compound  case  theory  remark  result
the aqueous cleavage of the Ga-P bond of Ga(OH)2(H2O)-PH2 (a cluster model of GaP) by acid hydrolysis with H3O⁺  1 further explicit water, etchant at 1 mol/L, hydrolysis  ωB97M-V/C-PCM//B3LYP-D4  this method missed its lab check; includes the metal's uptake of water; the metal may hold too few waters; with so few waters the separated reactants lie too high, so the etchant seems too reactive  G(reactant complex) − G(separated reactants) at 25 °C -36.3 kJ/mol; ΔG‡ of the first step (H transfer) measured from the separated reactants at 25 °C 32.4 kJ/mol; free-energy change at 25 °C from the separated reactants to the intermediate with the bond unbroken and no new group besides water on the metal -18.3 kJ/mol; Gibbs free energy change from the separated reactants to the product complex at 25 °C -17.8 kJ/mol
Si(100)-(2×1), with one H on each dimer atom  etch step (*Si)2(*SiH)SiH + HCl(g) → (*Si)(*SiH)SiHCl + *SiH (HCl breaking the Si-Si back bond; biaxially strained by +2%), 1.23 nm² cell  HSE06-D3(BJ)//r²SCAN+rVV10 with a CCSD(T) cluster correction  r2SCAN+rVV10 missed its lab check on barriers  E<sub>a</sub> (from the adsorbed state) 1.51 eV; saddle-point energy relative to the separated-reactant asymptote 1.32 eV; back-reaction barrier 1.59 eV; effective activation energy E<sub>a</sub>,eff (greatest rise from any state to any later state) 1.51 eV